With PET-OMAD-S (machine-learned potential), we obtain for Nb2TiSiC4 (P3m1) an elastic constant C44 of 51.99 GPa, a Poisson's ratio (Hill average) of 0.339, a longitudinal speed of sound in a polycrystal of 7.423 km/s, a transverse speed of sound in a polycrystal of 3.667 km/s and an elastic Debye temperature of 523.5 K.
Calculations on Ag2HgSnTe4 (I-42m, tetragonal) with GGA-PBEsol yield an elastic constant C44 of 19.48 GPa, a Poisson's ratio (Hill average) of 0.366, a longitudinal speed of sound in a polycrystal of 3.079 km/s, a transverse speed of sound in a polycrystal of 1.414 km/s and an elastic Debye temperature of 148.1 K.